At the GFN1-xTB (tight binding) level, ordered Sn$_{0.25}$Si$_{0.75}$ [Cmcm] ((100)-plane biaxial strain: -2.25%) shows a strain-induced change in total energy of 7.865 meV/atom and an average in-plane normal stress (+ tensile, − compressive) of -2.112 GPa.

At the r2SCAN+SOC level, Ta$_2$Co [I4/mcm] ((110)-plane biaxial strain: +1%) shows a strain-induced change in total energy of 3.023 meV/atom and an average in-plane normal stress (+ tensile, − compressive) of 2.959 GPa.

At the r2SCAN level, zinc metatitanate [Cmc2$_1$] ([010] axis strained by +3%, remaining dimensions unchanged) shows a strain-induced change in total energy of 6.133 meV/atom and a stress along the uniaxial loading direction (positive for tension) of 5.995 GPa.

According to PBEsol, Al2B4N3P3 [C222] (-1.5% uniaxial strain along [100]) has a strain-induced change in total energy of 2.474 meV/atom and a stress along the uniaxial loading direction (positive for tension) of -5.076 GPa.

According to SevenNet-0+D3(BJ) (machine-learned potential), Sr4Sb2O [I4mm] (-2% uniaxial strain along [001]) (remark: doubtful) has a strain-induced change in total energy of 2.290 meV/atom and a stress along the uniaxial loading direction (positive for tension) of -1.245 GPa.

At the SevenNet-l3i5+D3(BJ) (machine-learned potential) level, BeZnGe2As4 [I-4] (-1% uniaxial strain along [110]) shows a strain-induced change in total energy of 0.482 meV/atom and a stress along the uniaxial loading direction (positive for tension) of -0.740 GPa.

At the PBEsol level, Ba$_4$As$_2$HBr [R$\bar{3}$m] ((0001)-plane biaxial strain: -1.5%) shows a strain-induced change in total energy of 1.645 meV/atom and an average in-plane normal stress (+ tensile, − compressive) of -0.544 GPa.

According to PET-OMAD-S (machine-learned potential), Sr$_2$GeSe$_4$ [Ama2] ((001)-plane biaxial strain: -0.75%) has a strain-induced change in total energy of 0.452 meV/atom and an average in-plane normal stress (+ tensile, − compressive) of -0.347 GPa.

According to PBEsol, SrCa2SSe2 [Immm] (-1.2% biaxial strain in the (001) plane) has a strain-induced change in total energy of 2.536 meV/atom and an average in-plane normal stress (+ tensile, − compressive) of -1.341 GPa.

At the PET-OMAD-S+D3(BJ) (machine-learned potential) level, indium gallium zinc oxide [R3m] ((10$\bar{1}$0)-plane biaxial strain: +0.5%) shows a strain-induced change in total energy of 0.425 meV/atom and an average in-plane normal stress (+ tensile, − compressive) of 1.169 GPa.

According to HISS, ordered In$_{0.2}$Ga$_{0.8}$As$_{0.4}$Sb$_{0.6}$ [R3m] (uniaxially strained by +1.5% along [0001]) has a strain-induced change in total energy of 2.273 meV/atom and a stress along the uniaxial loading direction (positive for tension) of 1.792 GPa.

At the r2SCAN level, ordered CuGaSe$_{1.5}$Te$_{0.5}$ [C2] (strained +1.2% in shear between [100] and [010]) shows a strain-induced change in total energy of 0.438 meV/atom and a tangential stress of 0.506 GPa.